First-principles data

Within r²SCAN-D4/SMD//B3LYP-D4 with no outer waters, the solution-phase equilibrium NO₂⁻ + [Zn(H₂O)₆]²⁺ ⇌ [Zn(NO₂)(H₂O)₄]⁺ + 2 H₂O (solvent: water) (ligand, in any protonation state: nitrite) (remark: the same calculation in ωB97M-V/SMD missed its lab check; the method's mean absolute error on like measurements is 8.8 log units) is found to have a log10 of the binding constant at 25 °C of 5.1.

Within PBEsol, rutile TiO₂ with 2 Y_Ti and 1 V_O per 8-f.u. cell ((101) film with in-plane lattice fixed to IrO₂, most favorable arrangement found, P1 symmetry, in the ideal rutile frame, one domain, fixed-cell response at 0 K) (remark: the same calculation in r2SCAN+rVV10 missed its lab check; the rutile cell is partly reconstructed; the cell is polar, so this may be a frozen ferroelectric's response; r2SCAN+rVV10 missed a lab check of how strain shifts anatase's soft mode; undoped rutile TiO2 comes out much too soft) is found to have a polarization induced by 1 MV/cm (normal to the film, in the softer sense) of 4.45 μC/cm² and an energy density stored at 1 MV/cm (normal to the film, in the softer sense) of 2.23 J/cm³.

Within transition-state theory on HSE06-D3(BJ)//r²SCAN+rVV10 with a ωB97M-V cluster correction, the reaction SiCl4(g) → SiCl3* + Cl* (dissociative adsorption) at the two atoms of one dimer (bare Si and bare Si) on otherwise H-terminated Si(001)-(2×1) (slab model with a 2.36 nm² lateral cell) (remark: r2SCAN+rVV10 missed its lab check on barriers) is found to have a log10 of the rate of crossing the barrier in s⁻¹ (from the gas at 1 Torr, per free site, 400 °C) of 2.0, a log10 of the rate of crossing the barrier in s⁻¹ (from the gas at 1 Torr, per free site, 600 °C) of 2.0, a log10 of the rate of crossing the barrier in s⁻¹ (from the gas at 1 Torr, per free site, 800 °C) of 2.0, a log10 of the rate of crossing the barrier in s⁻¹ (from the gas at 1 Torr, per free site, 1000 °C) of 2.1, a log10 of the rate constant of crossing the barrier in s⁻¹ (from the adsorbed state, 400 °C) of 9.3 and a log10 of the rate constant of crossing the barrier in s⁻¹ (from the adsorbed state, 600 °C) of 9.9.

Within HSE06, a Si dangling bond (backed by two Si and one Ge, a centre of the Pb family) near the interface of SiO₂ on Si₀.₇₅Ge₀.₂₅(001) coherently strained to Si (0.9 Å into the Si0.75Ge0.25 from interface 1, total charge 0, reaction: Si-H + HF → Si-F + H2) (remark: one path at one site in one model; the products have a lower arrangement; not checked against measurements) is found to have a reverse barrier of 1.95 eV and a reaction energy (final less initial state) of -0.34 eV.

Within ωB97X-D3(BJ), gaseous Si(NMe2)4⁺ (doublet, cation of: tetrakis(dimethylamino)silane) is found to have a shortest Si-N distance (center to ligand) of 1.688 Å, a longest Si-N distance (center to ligand) of 1.754 Å, a smallest N-Si-N angle of 95 degrees and a largest N-Si-N angle of 122 degrees.

Ni-doped Pd(111) (one substitutional Ni in the topmost layer) was studied in r²SCAN+rVV10 on rescaled rev-vdW-DF2 geometries (remark: the same calculation in rev-vdW-DF2 missed its lab check on pure metals; magnetic, but relaxed without spin), where its substitution energy (Ni taken from ferromagnetic solid Ni, Pd returned to solid Pd) equals 0.49 eV.

the gas-phase dissociative electron attachment e⁻ + MoCl(NMe2) → MoCl⁻ + NMe2 was studied in CCSD(T)//ωB97X-D3(BJ) (remark: not checked against measurements; a ground state's spin is unsure), where its thermochemical threshold energy at 0 K equals 1.93 eV.

Within HSE06 on r²SCAN geometries, an O atom (bonded to 3 In and 1 Ga; 3.82 Å from the defect) at an O vacancy (charge +2; the missing O was bonded to 3 In and 1 Zn; nearest metals In at 2.4 Å, In at 2.4 Å, In at 2.5 Å, Zn at 2.5 Å and Zn at 3.2 Å) in amorphous phase of In-Ga-Zn-O with 4:1:1 cation stoichiometry (remark: such values missed their lab check; a learned potential made the glass) is found to have a quadrupole coupling C_Q of ¹⁷O of 2.38 MHz.